Formula, System, Theory, Remark, Result
SiH₂Cl₂ on GaN(10-10) with every top Ga capped by one NH₂ and every top N capped by one H, 1.01 intact molecules per nm², HSE06-D3//r2SCAN+rVV10, not checked against measurements, adsorption energy (negative if bound) -1.45 eV
a-In-Zn-O (cation ratio In:Zn = 5:1), "In atom (bonded to 6 O; 3.99 Å from the defect) at interstitial H (charge -1; as H on metal; nearest metals In at 1.8 Å, In at 1.9 Å, In at 3.0 Å, In at 3.5 Å and Zn at 3.6 Å)", r2SCAN, "such values missed their lab check, which had only other elements; a learned potential made the glass; usually not the lowest form at this charge", quadrupole coupling C_Q of ¹¹⁵In 174 MHz; field-gradient asymmetry η 0.34
amorphous SiO₂ surface with 1.4 free OH/nm², "etch step (*O)2SiF2 + HF(g) + H2O(g) → (*O)SiF3 + *OH + H2O(g) (HF breaking the Si-O back bond, with H2O as the proton's relay; once the site has reacted with 1 HF), central Si with r(Si–F) = 1.58, 1.58 Å and r(Si–O) = 1.59, 1.60 Å before reaction, scissile bond 1.60 Å, A_cell = 1.45 nm²", RPBE//r2SCAN+rVV10, "r2SCAN+rVV10 missed its lab check on barriers; a higher saddle may lie on the way; one patch of a glass that a learned potential made; one site of one small amorphous model; the saddle covers only a later part of the step; the saddle covers only part of the step; the saddle may be that of another motion; the surface is metastable, as it has a lower form", reverse barrier (from the adsorbed products) 0.82 eV
the reaction CH3CHCH2* → CH2CHCH2* + H* on Si-terminated IrSi(011) (axes b < a < c) precovered with 15.3 Si per nm², 1.57 nm² cell, optB88-vdW//rev-vdW-DF2, "the same calculation in rev-vdW-DF2 missed its lab check on clean surfaces' barriers; the barrier may be too high, as the path starts above the reactants' lowest state; the layer is metastable", "energy of the transition state relative to the gas-phase reactant -0.21 eV; energy of the transition state less that on the clean surface, both relative to the gas 0.24 eV"